{"compound": "Ba₃La₃YSe₈", "space_group": "R3̄m, rhombohedral", "method": "r²SCAN+rVV10", "interband ε2 (0.5 eV)": 1.4, "interband ε2 (0.75 eV)": 3.9, "interband ε2 (1 eV)": 1.1, "interband ε2 (1.25 eV)": 0.64, "interband ε2 (1.5 eV)": 0.58, "interband ε2 (2 eV)": 0.85}